Computed values

r2SCAN on HSE06 geometries predicts that a tungsten-on-hafnium substitution in o-HfO2 (Pca21, No. 29) (charge -2, spin 1, about C1 symmetry, nucleus: Hf with 7 O at 2.04 to 2.30 Å and 1 W at 2.88 Å, 2.88 Å from the atom with the most spin) (remark: hardly checked against measurements for such a metal; this charge is never the stable one; the electron may be partly the host's own; the isotropic part lacks core polarization) has a Hf-177 isotropic HFCC of -8.66 MHz and a dipolar ¹⁷⁷Hf hyperfine coupling constant T (A∥ = a_iso + 2T) of -0.68 MHz.